Calculated properties

Formula, System, Theory, Result
the second transition state in the aqueous oxidation of the Si-As bond of SiH2(OH)-AsH2 (a cluster model of arsenic-doped silicon) by peracetic acid with HF, "3 further explicit waters, etchant at 1 mol/L, its parts already together, multistep oxidation; at this point: As-O forms, Si-As breaks, O-O breaks and 2 H transfers", B3LYP-D4/C-PCM, Si–As distance to the leaving group 2.475 Å; imag. freq. (abs. value) 372 cm⁻¹
second transition state in the aqueous cleavage of the Si-As bond of SiF3-AsH2 (a cluster model of arsenic-doped silicon) by HF2⁻, "3 further explicit waters, etchant at 1 mol/L, associative path; at this point: Si-F forms and H transfer", B3LYP-D4/C-PCM, "Si–As distance to the leaving group 2.429 Å; imag. freq. (abs. value) 115 cm⁻¹; forming Si–F bond distance 2.393 Å; ∠(forming bond, bond to LG) 83 degrees"
intermediate in the aqueous oxidation of the Si-As bond of SiH2(OH)-AsH2 (a cluster model of arsenic-doped silicon) by H2SO5, "3 further explicit waters, etchant at 1 mol/L, its parts already together, multistep oxidation; at this point: with the bond whole after the oxidant has split", B3LYP-D4/C-PCM, Si–As distance to the leaving group 2.433 Å
second transition state in the aqueous cleavage of the Si-As bond of SiH2(OH)-AsH2 (a cluster model of arsenic-doped silicon) by water (helped by H3PO4), "3 further explicit waters, etchant at 1 mol/L, direct path with no adduct; at this point: Si-O forms, Si-As breaks and H transfer", B3LYP-D4/C-PCM, "Si–As distance to the leaving group 2.426 Å; imag. freq. (abs. value) 48 cm⁻¹; forming Si–O bond distance 3.168 Å; ∠(forming bond, bond to LG) 162 degrees"